Al2TeO6 in P42/mnm by r²SCAN → distance to the next valence band 0.50 eV
Na4PbSi2S6 in C2 by r²SCAN → distance to the next valence band 0.81 eV